Computed values

one H2O molecule on free-standing monolayer h-BN with a four-atom pore (one N and its three nearest neighbours) whose 6 edge atoms are each terminated by one H
functional: r2SCAN+rVV10
zero-point energy shift of the penetration transition state relative to the free-gas limit: 0.117 eV